First-principles data

| crystal | system | functional | remark | segregation energy at the most stable site, relative to a substitutional site in bulk NiAl (negative = favorable segregation) [eV] |
|---|---|---|---|---|
| NiAl (CsCl prototype), Σ3 (112)[1-10] symmetric tilt grain boundary, S on Al site | 1 solute atom per 0.80 nm² | RPBE | not checked against measurements | -0.69 |